PBE run on hcp Co(0001) surface, 10.1 Å slab finished: net spin moment = 1.69 μB/atom
HSE06 run on monoclinic FeCoO4 in P2/m, ultrathin sheet, N = 2 layers finished: net spin moment = 0.50 μB/atom
vdW-DF-cx run on VO2, (100) surface slab, ≈11 Å thick, O → S substitution at the outermost O sites finished: net spin moment = 0.32 μB/atom
LDA run on monoclinic HfTiZrNbO8 in P2 finished: net spin moment = 0.03 μB/atom
r²SCAN+D3(BJ) run on orthorhombic Li2VAlO4(100) surface in Pmmn, 4.0 Å slab finished: net spin moment = 0.25 μB/atom
vdW-DF-cx run on orthorhombic WCoIr in Imma finished: net spin moment = 0.30 μB/atom
PBEsol run on tetragonal Co2Ag(110) surface in I4/mmm, 9.4 Å slab finished: net spin moment = 1.12 μB/atom
PBE run on orthorhombic Fe3Co(010) surface in Cmmm, 8.1 Å slab finished: net spin moment = 2.41 μB/atom
PBE run on Mn2Ru3 in Immm, (001) surface, 19.9 Å film (remark: not the ground state) finished: net spin moment = 0.62 μB/atom
r2SCAN run on monoclinic Pd2Ni3(100) surface in C2/m, 3.7 Å slab finished: net spin moment = 0.72 μB/atom
PBE run on Co2ICl3, sheet finished: net spin moment = 0.98 μB/atom
PBEsol run on orthorhombic IrCo2Al(010) surface in Immm, 6.1 Å slab finished: net spin moment = 0.81 μB/atom
PBEsol run on hexagonal FeCo2(11-20) surface in P-6m2, 6.1 Å slab finished: net spin moment = 2.03 μB/atom
PBEsol run on monoclinic Ti3CrN4(010) surface in C2/m, 5.9 Å slab finished: net spin moment = 0.22 μB/atom
PBE run on orthorhombic MnCoSi in Pnma finished: net spin moment = 1.13 μB/atom
PBE run on rhombohedral CoAg(11-20) surface in R-3m, 6.8 Å slab finished: net spin moment = 0.89 μB/atom